DFT results

Calculations on electrons in rock-salt CaTe (space group Fm-3m) with r2SCAN + SOC yield a thermopower at 300 K for a doping level of 1e+18 cm⁻³ of -487 μV/K, a thermopower at 300 K for a doping level of 1e+19 cm⁻³ of -291 μV/K, a thermopower at 300 K for a doping level of 1e+20 cm⁻³ of -118 μV/K and a thermopower at 300 K for a doping level of 1e+21 cm⁻³ of -30 μV/K.

With r2SCAN, we obtain for triclinic copper aluminum selenide CuAl3Se5 (space group P1, triclinic) (remark: signs depend on the cell's orientation) a piezoelectric strain coefficient d21 of 0.4 pC/N, a piezoelectric strain coefficient d22 of -0.1 pC/N, a piezoelectric strain coefficient d23 of 0.2 pC/N, a piezoelectric strain coefficient d24 of -1.1 pC/N, a piezoelectric strain coefficient d25 of -2.3 pC/N and a piezoelectric strain coefficient d26 of 0.3 pC/N.

With r2SCAN+rVV10, we obtain for tetragonal CuSbAs2 (space group I-42d, tetragonal) a formation enthalpy of 0.06 eV/atom.

Calculations on Hg(OH)F (space group P212121) with r2SCAN yield a theoretical lowest direct bandgap including spin-orbit interaction of 1.91 eV.

With r2SCAN + SOC, we obtain for holes in monoclinic lanthanum selenide LaSe2 (space group P21/c, monoclinic) (remark: The undoped crystal's own electrons and holes change the coefficient by 10 μV/K or more up to 10¹⁸ per cm³ at 600 K and up to 10¹⁹ at 900 K, and the second set's often at heavier doping and lower temperature too. Those values hang on the gap, and on giving electrons and holes the same relaxation time. r2SCAN usually makes a gap too narrow. HSE06 gives these bands a gap of 0.66 eV) a thermopower at 600 K for a doping level of 1e+18 cm⁻³ of 454 μV/K, a thermopower at 600 K for a doping level of 1e+19 cm⁻³ of 423 μV/K, a thermopower at 600 K for a doping level of 1e+20 cm⁻³ of 228 μV/K and a thermopower at 600 K for a doping level of 1e+21 cm⁻³ of 48 μV/K.

With HSE06 + SOC, we obtain for electrons in monoclinic SrSeO3 (space group P21/m, monoclinic) a maximum power factor divided by relaxation time at 300 K of 11 ×10¹⁰ W/(m K² s), a maximum power factor divided by relaxation time at 600 K of 25 ×10¹⁰ W/(m K² s) and a maximum power factor divided by relaxation time at 900 K of 35 ×10¹⁰ W/(m K² s).

With r2SCAN, we obtain for orthorhombic strontium bismuth aluminum sulfide Sr2BiAlS5 (space group Cmc21, orthorhombic) (remark: signs depend on the cell's orientation) a piezoelectric strain coefficient d15 of 11.3 pC/N, a piezoelectric strain coefficient d24 of -1.9 pC/N, a piezoelectric strain coefficient d31 of 0.8 pC/N, a piezoelectric strain coefficient d32 of 0.6 pC/N and a piezoelectric strain coefficient d33 of 0.3 pC/N.

With r2SCAN+U, we obtain for monoclinic strontium iron uranium oxide Sr2FeUO6 (space group P21/c, monoclinic) a Sr a-axis RMS displacement at 298 K of 0.089 Å, a √⟨u_b²⟩ of Sr at 298 K of 0.092 Å, a u_rms of Sr along c at 298 K of 0.090 Å, a Fe a-axis RMS displacement at 298 K of 0.078 Å, a √⟨u_b²⟩ of Fe at 298 K of 0.078 Å and a u_rms of Fe along c at 298 K of 0.074 Å.

With r2SCAN, we obtain for orthorhombic LaGaOSe2 (space group Pca21, orthorhombic) a P_sp of 26.5 μC cm⁻², an upper bound on the polarization switching barrier of 46.3 meV/atom, a polar double-well depth (upper bound) of 46.3 meV/atom, an upper bound on the ideal switching field of 20.7 MV/cm and a total-energy difference E(nonpolar reference) − E(polar) of 46.3 meV/atom.

With HSE06 + SOC, we obtain for electrons in La2CuSbS5 (space group Ima2) a thermopower at 600 K for a doping level of 1e+18 cm⁻³ of -660 μV/K, a thermopower at 600 K for a doping level of 1e+19 cm⁻³ of -462 μV/K, a thermopower at 600 K for a doping level of 1e+20 cm⁻³ of -266 μV/K and a thermopower at 600 K for a doping level of 1e+21 cm⁻³ of -81 μV/K.

Calculations on monoclinic V2O3(SeO4)2 (space group C2/c, monoclinic) with r2SCAN yield a root-mean-square displacement of V along one axis at 0 K of 0.042 Å, a root-mean-square displacement of Se along one axis at 0 K of 0.036 Å and a root-mean-square displacement of O along one axis at 0 K of 0.062 Å.

With r2SCAN + SOC, we obtain for holes in SrMg2P2 (space group P-3m1) a thermopower at 900 K for a doping level of 1e+18 cm⁻³ of 721 μV/K, a thermopower at 900 K for a doping level of 1e+19 cm⁻³ of 523 μV/K, a thermopower at 900 K for a doping level of 1e+20 cm⁻³ of 327 μV/K and a thermopower at 900 K for a doping level of 1e+21 cm⁻³ of 148 μV/K.